First-principles data

r²SCAN gives the V_C–N complex in cubic NbC (Fm-3m, no. 225) (remark: not checked against measurements) a log₁₀(N_vac/N_host) for a trapped N fraction of 0.5 at T = 100 °C of -65.1, a log₁₀(N_vac/N_host) for a trapped N fraction of 0.5 at T = 400 °C of -35.6 and a log₁₀(N_vac/N_host) for a trapped N fraction of 0.5 at T = 800 °C of -21.9.